DFT results

KRuO$_{3}$ (R-3m), (10-11) face, 17.9 Å film by mBEEF => calculated electronic band gap 0.0 eV
Sc$_{3}$NO$_{3}$ (P2$_{1}$/m), (010) face, 7.8 Å film by HLE16 => calculated electronic band gap 1.6 eV
FeWO$_{4}$Cl (P4/nmm), isolated sheet, 1 layer by HISS (remark: not the ground state) => calculated electronic band gap 4.1 eV
HgVO$_{3}$ (P-1), isolated sheet, 1 layer by r²SCAN+D3(BJ) => calculated electronic band gap 2.6 eV
Ta2Si (I4/mcm), (100) surface, 9.2 Å film by HSE => calculated electronic band gap 0.0 eV [experimental value: bulk Ta2Si (I4/mcm): band gap = 0 eV (metallic, no gap)]
BaSrSi (F-43m), (110) surface, 5.5 Å film by r²SCAN+SOC => calculated electronic band gap 0.4 eV
ytterbium oxide bromide (YbOBr) (P4/nmm) by HSE06+D3(BJ) (remark: 4f levels left out) => calculated electronic band gap 5.5 eV
BaPd2InGe (P4/nmm), (100) surface, 6.7 Å film by HSE => calculated electronic band gap 0.0 eV
La2PbI2 (P-3m1), sheet, 3 layers by HISS+SOC => calculated electronic band gap 0.2 eV
La$_{2}$YBiTe$_{2}$ (C2) by r²SCAN => calculated electronic band gap 0.0 eV
PdF4 (Cmce) by HISS (remark: doubtful) => calculated electronic band gap 1.8 eV
BaAg2SnS2Se2 (C2) by r²SCAN => calculated electronic band gap 0.6 eV
PbSn$_{4}$S$_{5}$ (I4), (100) face, 18.3 Å film by LDA (remark: doubtful: the cells may differ in a second way, such as a distortion that only some of them made, so their differences needn't come from the stated change) => calculated electronic band gap 1.0 eV
Ba$_{3}$Ca (P4/mmm), (110) face, 10.1 Å film by TM => calculated electronic band gap 0.0 eV
plumbous chloride (PbCl$_{2}$), (001) thin film, about 9 Å thick, with F for the outermost Cl by r²SCAN+rVV10 => calculated electronic band gap 4.4 eV
MgCdS$_{2}$, (010) thin film, about 13 Å thick by MS1 => calculated electronic band gap 1.7 eV